Simulation summary

Al3As4B (space group Amm2) (ε_biax = -1.5% in the (100) plane) was studied in PET-OMat-S+D3(BJ) (machine-learned potential), where its strain-induced change in total energy equals 5.157 meV/atom and its mean in-plane stress σ_∥ (positive = tensile) equals -2.728 GPa.

Within PBEsol, Hf8N5 (space group P-4m2) (+3.6% uniaxial strain along [001]) (remark: doubtful) is found to have a strain-induced change in total energy of 16.10 meV/atom.

Br2ClCsPb (space group P4/mmm) (biaxially strained by +2% in the (110) plane, cell otherwise fixed) was studied in LDA, where its strain-induced change in total energy equals 5.289 meV/atom and its mean in-plane stress σ_∥ (positive = tensile) equals 1.090 GPa.

w-BN (space group P63mc) (-2% uniaxial strain along [11-20]) was studied in PBE+D3, where its strain-induced change in total energy equals 7.059 meV/atom and its uniaxial stress (tension positive) equals -19.40 GPa.

Within rigid-ion Morse (force field), Mg3Zn5O8 (space group P3m1) (-1% biaxial strain in the (11-20) plane) is found to have a strain-induced change in total energy of 0.959 meV/atom and a mean in-plane stress σ_∥ (positive = tensile) of -1.257 GPa.

Within PBE, ordered Ge0.75Si0.25 (space group P-6m2) (uniaxially strained by +2% along [0001], zero transverse strain) is found to have a strain-induced change in total energy of 4.251 meV/atom and a uniaxial stress (tension positive) of 2.754 GPa.

ZrMoS4 (space group P-6m2) (-1.5% uniaxial strain along [11-20]) was studied in PBE+D3(BJ), where its strain-induced change in total energy equals 1.704 meV/atom and its uniaxial stress (tension positive) equals -2.005 GPa.

Within PBE, Cd4S3Se3Zn2 (space group P3m1) (ε_biax = +1.5% in the (0001) plane) is found to have a strain-induced change in total energy of 2.741 meV/atom and a mean in-plane stress σ_∥ (positive = tensile) of 1.286 GPa.

Li2MoO4Zr (space group P-6m2) (ε_biax = +3% in the (0001) plane) was studied in MACE-MPA-0 (machine-learned potential), where its strain-induced change in total energy equals 20.62 meV/atom and its mean in-plane stress σ_∥ (positive = tensile) equals 10.21 GPa.

Within rigid-ion Morse (force field), SnGeO4 (space group Cmmm) (-3% uniaxial strain along [001]) is found to have a strain-induced change in total energy of 11.87 meV/atom and a uniaxial stress (tension positive) of -12.13 GPa.

cubic BaO3Zr (space group Pm-3m) (uniaxially strained by +2.4% along [111], zero transverse strain) was studied in PET-MAD-S 1.6 (machine-learned potential), where its strain-induced change in total energy equals 6.815 meV/atom and its uniaxial stress (tension positive) equals 6.019 GPa.

Within r2SCAN, Ga2In6STe7 (space group Amm2) (+2% [100] uniaxial strain) is found to have a strain-induced change in total energy of 2.145 meV/atom and a uniaxial stress (tension positive) of 1.128 GPa.

Within PBEsol, GaLuO3 (space group P63/mmc) (biaxially strained by +1% in the (0001) plane, cell otherwise fixed) is found to have a strain-induced change in total energy of 2.644 meV/atom and a mean in-plane stress σ_∥ (positive = tensile) of 3.926 GPa.

GeMgO6SiZn (space group R3) (ε_biax = +1.5% in the (0001) plane) was studied in rigid-ion Morse (force field), where its strain-induced change in total energy equals 6.414 meV/atom and its mean in-plane stress σ_∥ (positive = tensile) equals 7.117 GPa.

Within Tersoff (force field), ordered Si0.5Ge0.5 (space group Imm2) (ε_biax = +1% in the (010) plane) is found to have a strain-induced change in total energy of 2.490 meV/atom and a mean in-plane stress σ_∥ (positive = tensile) of 1.845 GPa.

Within PBEsol, NaAgO (space group F-43m) (+2% biaxial strain in the (001) plane, other dimensions held) is found to have a strain-induced change in total energy of 5.423 meV/atom and a mean in-plane stress σ_∥ (positive = tensile) of 3.102 GPa.

Within rev-vdW-DF2, ordered Ga0.5Al0.5P (space group P-4m2) (+3% [100] uniaxial strain) is found to have a strain-induced change in total energy of 7.391 meV/atom and a uniaxial stress (tension positive) of 3.503 GPa.

ordered Zr0.25Ti0.75N (space group Cmmm) (ε_biax = +1.6% in the (001) plane) was studied in PET-MAD-S 1.6 (machine-learned potential), where its strain-induced change in total energy equals 7.428 meV/atom and its mean in-plane stress σ_∥ (positive = tensile) equals 7.229 GPa.

Cr2N5Ti3 (space group C2/m) (ε_biax = -0.8% in the (010) plane) was studied in MACE-MPA-0 (machine-learned potential), where its strain-induced change in total energy equals 1.859 meV/atom and its mean in-plane stress σ_∥ (positive = tensile) equals -4.275 GPa.

Within PBE, TiSiO4 (space group Cmmm) (+0.8% uniaxial strain along [100]) is found to have a strain-induced change in total energy of 0.646 meV/atom and a uniaxial stress (tension positive) of 3.130 GPa.

HfZrS2Se2 (space group P-3m1) (-1% biaxial strain in the (0001) plane) was studied in PBE+D3(BJ), where its strain-induced change in total energy equals 1.878 meV/atom and its mean in-plane stress σ_∥ (positive = tensile) equals -1.117 GPa.

Within SevenNet-l3i5 (machine-learned potential), IrMoO5 (space group Amm2) (biaxially strained by +3% in the (001) plane, cell otherwise fixed) is found to have a strain-induced change in total energy of 36.99 meV/atom and a mean in-plane stress σ_∥ (positive = tensile) of 13.40 GPa.

Al4InN6Sc (space group Cm) (biaxially strained by +3% in the (001) plane, cell otherwise fixed) was studied in PBE, where its strain-induced change in total energy equals 26.55 meV/atom and its mean in-plane stress σ_∥ (positive = tensile) equals 11.27 GPa.

Within PBE, O6Pb2TiZr (space group I4mm) (uniaxially strained by +2.4% along [001], zero transverse strain) is found to have a strain-induced change in total energy of 0.891 meV/atom and a uniaxial stress (tension positive) of 0.768 GPa.

Within TPSS, Mg4SeTe3 (space group P-4m2) (+1.5% biaxial strain in the (100) plane) is found to have a strain-induced change in total energy of 2.704 meV/atom and a mean in-plane stress σ_∥ (positive = tensile) of 0.905 GPa.

Within GFN1-xTB (tight binding), wurtzite GaN (space group P63mc) (+2.4% biaxial strain in the (10-10) plane, other dimensions held) is found to have a strain-induced change in total energy of 10.38 meV/atom and a mean in-plane stress σ_∥ (positive = tensile) of 5.029 GPa.

BiSbSe2Te (space group R3m) (+0.75% biaxial strain in the (0001) plane) was studied in PBE+D3(BJ), where its strain-induced change in total energy equals 0.774 meV/atom and its mean in-plane stress σ_∥ (positive = tensile) equals 0.568 GPa.

ordered Mg0.6Zn0.4S (space group Immm) (-1% [010] uniaxial strain) was studied in PBEsol, where its strain-induced change in total energy equals 0.765 meV/atom and its uniaxial stress (tension positive) equals -1.391 GPa.

HfO6Sr2Ti (space group Amm2) (+4.5% shear deformation between [001] and [100]) was studied in SevenNet-0 (machine-learned potential), where its strain-induced change in total energy equals 6.293 meV/atom and its τ_shear equals 3.368 GPa.

Cs4BaBr6 (space group R-3c) (+3.6% uniaxial strain along [11-20]) was studied in PBEsol, where its strain-induced change in total energy equals 2.504 meV/atom and its uniaxial stress (tension positive) equals 0.526 GPa.

Within PBE, AsIn4N3 (space group P-43m) (uniaxially strained by +1.5% along [001], zero transverse strain) is found to have a strain-induced change in total energy of 1.406 meV/atom and a uniaxial stress (tension positive) of 1.853 GPa.

Within PBE, ordered NiGe0.25Si0.75 (space group Pm) (ε_biax = +3% in the (001) plane) (remark: doubtful) is found to have a strain-induced change in total energy of 18.26 meV/atom.